First-principles data

Calculations on a F_{i}-Mg_{In} pair in bixbyite In2O3 (Ia-3, No. 206) (charge -1, spin 1/2, on the In site with 6 O at a mean 2.18 Å, about C1 symmetry, nucleus: In with 6 O at 2.15 to 2.28 Å and 1 F at 2.16 Å, 2.18 Å from the atom with the most spin) with r²SCAN on HSE06 geometries (remark: a lower, rearranged state exists; the isotropic part lacks core polarization) yield an isotropic ¹¹⁵In hyperfine coupling a of -84.0 MHz and an axial ¹¹⁵In hyperfine coupling b (A∥ = a + 2b) of -1.65 MHz.